{"formula": "(11-20)-oriented Ta2W3Mo4 surface", "sg": "P-3m1", "case": "6.7 Å thick", "xc": "DFT-r2SCAN", "avg. NN distance r_NN [angstrom]": 2.679, "film thickness measured between the outermost atomic centers [angstrom]": 4.505, "minimum nearest-neighbour distance [angstrom]": 2.622}
{"formula": "ZrTi2Sn2S10", "sg": "P3m1", "case": "neutral S vacancy (site 7 of 10), 45-atom cell, from the pure elements", "xc": "rVV10", "formation energy E_f [eV]": 1.38}
{"formula": "Sc4Zn3Si", "sg": "R-3m", "case": "neutral Sc-on-Zn antisite (next to 8 Sc, 3 Si and 3 Zn), 32-atom cell", "xc": "DFT (LDA)", "electronic DOS in a window of about ±0.4 eV centered on the Fermi energy [states/eV per atom]": 0.858}
{"formula": "(10-10)-oriented Mg6RhBi2 surface", "sg": "P-62m", "case": "7.0 Å thick", "xc": "DFT-r2SCAN", "electronic DOS in a window of about ±0.2 eV centered on the Fermi energy [states/eV per atom]": 0.204}
{"formula": "MoO2 (molybdenum(IV) oxide)", "sg": "Fm-3m", "case": "(1 1 1) surface plane, 8.5 Å thick", "xc": "HISS", "electron affinity [eV]": 3.46}
{"formula": "Ba3NiO4", "sg": "R-3c", "case": "Se substituting for O (next to 6 Ba), 1 in 16", "xc": "DFT-r2SCAN", "total spin magnetic moment of the cell [Bohr magnetons]": 8, "largest local spin magnetic moment μ_spin [Bohr magnetons]": 1.440}
{"formula": "Ta2W2Ru", "sg": "I4/mmm", "xc": "DFT-PBEsol", "electronic DOS in a window of about ±0.4 eV centered on the Fermi energy [states/eV per atom]": 0.712}
{"formula": "(1 0 0)-oriented LaCo2Ga5 surface", "sg": "Immm", "case": "6.0 Å thick", "xc": "DFT-PBEsol", "surface energy σ [J/m2]": 1.43}